Calculated properties

Calculations on the complex formed by an Al atom occupying a Hf lattice site and a Ba atom occupying a Hf lattice site in monoclinic HfO2 (charge state -3) with r2SCAN (remark: such values missed their lab check) yield an oxygen 1s initial-state core-level shift (CLS) in binding energy with respect to the pristine crystal, for the one atom with the lower value among 2 inequivalent types 3.4 Å from the center of the defect of -1.16 eV, an initial-state ΔEB(O 1s) w.r.t. perfect crystal (one atom at r = 3.4 Å from defect center, higher-valued of 2 site types at this r) of -0.74 eV, an oxygen 1s initial-state core-level shift (CLS) in binding energy with respect to the pristine crystal, for the one atom with the lower value among 2 inequivalent types 3.5 Å from the center of the defect of -1.60 eV, an initial-state ΔEB(O 1s) w.r.t. perfect crystal (one atom at r = 3.5 Å from defect center, higher-valued of 2 site types at this r) of -1.20 eV, an initial-state shift in O 1s core-electron binding energy (ΔCEBE) from its perfect-crystal value, for a single atom 3.7 Å from the defect center of -0.42 eV and an initial-state shift in O 1s core-electron binding energy (ΔCEBE) from its perfect-crystal value, for a single atom 4.1 Å from the defect center of -0.96 eV. Calculations on Sr on Hf's site next to Y on Hf's site in HfZrO4 [Pc] (polar orthorhombic phase, Hf and Zr in alternate (001) planes, charge -1) with r2SCAN (remark: such values missed their lab check) yield an oxygen 1s initial-state core-level shift (CLS) in binding energy with respect to the pristine crystal, for the one atom with the lower value among 2 inequivalent types 3.0 Å from the center of the defect of -0.62 eV, an initial-state ΔEB(O 1s) w.r.t. perfect crystal (one atom at r = 3.0 Å from defect center, higher-valued of 2 site types at this r) of -0.44 eV, an initial-state shift in O 1s core-electron binding energy (ΔCEBE) from its perfect-crystal value, for a single atom 3.4 Å from the defect center of 0.12 eV, an initial-state shift in O 1s core-electron binding energy (ΔCEBE) from its perfect-crystal value, for a single atom 3.5 Å from the defect center of -0.53 eV, an initial-state shift in O 1s core-electron binding energy (ΔCEBE) from its perfect-crystal value, for a single atom 3.8 Å from the defect center of -0.23 eV and an initial-state shift in O 1s core-electron binding energy (ΔCEBE) from its perfect-crystal value, for a single atom 3.9 Å from the defect center of -0.19 eV. Calculations on the complex formed by a Hf atom occupying a Zr lattice site and a Ta atom occupying a Zr lattice site in m-ZrO2 (charge state +1) with r2SCAN (remark: such values missed their lab check) yield an initial-state shift in O 1s core-electron binding energy (ΔCEBE) from its perfect-crystal value, for a single atom 1.2 Å from the defect center of 0.41 eV, an initial-state shift in O 1s core-electron binding energy (ΔCEBE) from its perfect-crystal value, for a single atom 1.3 Å from the defect center of 0.44 eV, an initial-state shift in O 1s core-electron binding energy (ΔCEBE) from its perfect-crystal value, for a single atom 2.5 Å from the defect center of 0.68 eV, an oxygen 1s initial-state core-level shift (CLS) in binding energy with respect to the pristine crystal, for the one atom with the lower value among 2 inequivalent types 2.7 Å from the center of the defect of 0.16 eV, an initial-state ΔEB(O 1s) w.r.t. perfect crystal (one atom at r = 2.7 Å from defect center, higher-valued of 2 site types at this r) of 0.25 eV and an initial-state shift in O 1s core-electron binding energy (ΔCEBE) from its perfect-crystal value, for a single atom 2.9 Å from the defect center of 0.14 eV. With r2SCAN, we obtain for the complex formed by a F atom occupying an O lattice site and Si on the Hf site in tetragonal HfSiO4 [I41/amd] (charge state +1) (remark: such values missed their lab check) an initial-state shift in O 1s core-electron binding energy (ΔCEBE) from its perfect-crystal value, for a single atom 3.7 Å from the defect center of 0.56 eV and an initial-state contribution to the O 1s XPS binding-energy shift from the pristine crystal, averaged over 2 atoms 3.8 Å from the defect centre of 0.41 eV. Calculations on the complex formed by a Ca atom occupying a Ga lattice site and an In atom occupying a Ga lattice site in monoclinic Ga2O3 (net charge -1, at the Ga lattice position having 6 O atoms 1.94 to 2.07 Å away) with r2SCAN (remark: such values missed their lab check) yield an initial-state contribution to the O 1s XPS binding-energy shift from the pristine crystal, averaged over 2 atoms 1.5 Å from the defect centre of -0.91 eV, an oxygen 1s initial-state core-level shift (CLS) in binding energy with respect to the pristine crystal, for the one atom with the lower value among 2 inequivalent types 2.5 Å from the center of the defect of -1.09 eV, an initial-state ΔEB(O 1s) w.r.t. perfect crystal (one atom at r = 2.5 Å from defect center, higher-valued of 2 site types at this r) of -0.44 eV, an oxygen 1s initial-state core-level shift (CLS) in binding energy with respect to the pristine crystal, for the one atom with the lower value among 2 inequivalent types 2.7 Å from the center of the defect of -0.84 eV, an initial-state ΔEB(O 1s) w.r.t. perfect crystal (one atom at r = 2.7 Å from defect center, higher-valued of 2 site types at this r) of -0.43 eV and an oxygen 1s initial-state core-level shift (CLS) in binding energy with respect to the pristine crystal, for the one atom with the lower value among 2 inequivalent types 3.4 Å from the center of the defect of -1.20 eV. Calculations on the complex formed by a N atom occupying an O lattice site and a Si atom occupying an Al lattice site in alpha-Al2O3 [R-3c] (charge state -2) with r2SCAN (remark: such values missed their lab check) yield an initial-state shift in O 1s core-electron binding energy (ΔCEBE) from its perfect-crystal value, for a single atom 3.5 Å from the defect center of -1.09 eV and an initial-state shift in O 1s core-electron binding energy (ΔCEBE) from its perfect-crystal value, for a single atom 3.6 Å from the defect center of -0.89 eV. With r2SCAN, we obtain for the complex formed by a Ti atom occupying an In lattice site and an O self-interstitial in bixbyite In2O3 [Ia-3] (net charge +1, at the In lattice position having 6 O atoms 2.13 to 2.23 Å away) (remark: such values missed their lab check) an initial-state shift in O 1s core-electron binding energy (ΔCEBE) from its perfect-crystal value, for a single atom 3.5 Å from the defect center of 0.42 eV, an initial-state contribution to the O 1s XPS binding-energy shift from the pristine crystal, averaged over 2 atoms 3.6 Å from the defect centre of 0.29 eV and an initial-state shift in O 1s core-electron binding energy (ΔCEBE) from its perfect-crystal value, for a single atom 4.0 Å from the defect center of 0.56 eV. Calculations on the complex formed by an Al atom occupying a Ge lattice site and an Y atom occupying a Ge lattice site in α-quartz GeO2 (charge state 0) with r2SCAN (remark: such values missed their lab check) yield an initial-state shift in O 1s core-electron binding energy (ΔCEBE) from its perfect-crystal value, for a single atom 4.0 Å from the defect center of 0.70 eV and an initial-state shift in O 1s core-electron binding energy (ΔCEBE) from its perfect-crystal value, for a single atom 4.5 Å from the defect center of 0.00 eV. Calculations on the complex formed by a Ge atom occupying a La lattice site and a Si atom occupying a La lattice site in hexagonal La2O3 [P-3m1] (charge state 0) with r2SCAN (remark: such values missed their lab check) yield an initial-state shift in O 1s core-electron binding energy (ΔCEBE) from its perfect-crystal value, for a single atom 1.4 Å from the defect center of 0.17 eV, an initial-state shift in O 1s core-electron binding energy (ΔCEBE) from its perfect-crystal value, for a single atom 2.0 Å from the defect center of 0.16 eV, an initial-state contribution to the O 1s XPS binding-energy shift from the pristine crystal, averaged over 2 atoms 2.4 Å from the defect centre of 0.51 eV, an initial-state contribution to the O 1s XPS binding-energy shift from the pristine crystal, averaged over 2 atoms 3.1 Å from the defect centre of 0.41 eV, an initial-state contribution to the O 1s XPS binding-energy shift from the pristine crystal, averaged over 2 atoms 3.5 Å from the defect centre of -0.24 eV and an initial-state shift in O 1s core-electron binding energy (ΔCEBE) from its perfect-crystal value, for a single atom 4.0 Å from the defect center of 0.42 eV. Calculations on the complex formed by an Ag atom occupying a Zn lattice site and a Li interstitial in ZnO (charge state 0) with r2SCAN (remark: such values missed their lab check) yield an initial-state contribution to the O 1s XPS binding-energy shift from the pristine crystal, averaged over 2 atoms 1.8 Å from the defect centre of -0.30 eV, an O 1s BE shift vs. the defect-free crystal in the initial-state approximation (single atom 2.9 Å from the defect centre, 3rd highest in value of 3 environments at this distance) of -0.41 eV, an O 1s BE shift vs. defect-free bulk in the initial-state approximation (single atom 2.9 Å from the defect centre, 2nd highest in value of 3 environments at this distance) of -0.30 eV, an initial-state ΔEB(O 1s), defective minus perfect crystal, for a single atom 2.9 Å from the defect centre (highest signed value of 3 site types there) of 0.17 eV, an initial-state shift in O 1s core-electron binding energy (ΔCEBE) from its perfect-crystal value, for a single atom 3.0 Å from the defect center of 0.26 eV and an initial-state contribution to the O 1s XPS binding-energy shift from the pristine crystal, averaged over 2 atoms 4.0 Å from the defect centre of 0.09 eV. With r2SCAN, we obtain for the complex formed by the O vacancy and a H interstitial in α-SnO (charge state +1) (remark: such values missed their lab check; the H fills the vacancy) an initial-state contribution to the O 1s XPS binding-energy shift from the pristine crystal, averaged over 4 atoms 2.6 Å from the defect centre of 0.30 eV and an initial-state contribution to the O 1s XPS binding-energy shift from the pristine crystal, averaged over 4 atoms 3.8 Å from the defect centre of 0.27 eV. Calculations on the complex formed by a Hf atom occupying a Si lattice site and the O vacancy in alpha-quartz SiO2 [P3221] (charge state +2) with r2SCAN (remark: such values missed their lab check; an unsure alignment) yield an initial-state shift in O 1s core-electron binding energy (ΔCEBE) from its perfect-crystal value, for a single atom 4.7 Å from the defect center of 3.82 eV, an initial-state shift in O 1s core-electron binding energy (ΔCEBE) from its perfect-crystal value, for a single atom 4.9 Å from the defect center of 2.25 eV, an initial-state shift in O 1s core-electron binding energy (ΔCEBE) from its perfect-crystal value, for a single atom 5.0 Å from the defect center of 2.40 eV, a silicon 2p initial-state core-level shift (CLS) in binding energy with respect to the pristine crystal, for the one atom with the lower value among 2 inequivalent types 5.8 Å from the center of the defect of 2.09 eV, an initial-state ΔEB(Si 2p) w.r.t. perfect crystal (one atom at r = 5.8 Å from defect center, higher-valued of 2 site types at this r) of 2.21 eV and an initial-state shift in O 1s core-electron binding energy (ΔCEBE) from its perfect-crystal value, for a single atom 7.2 Å from the defect center of 1.87 eV.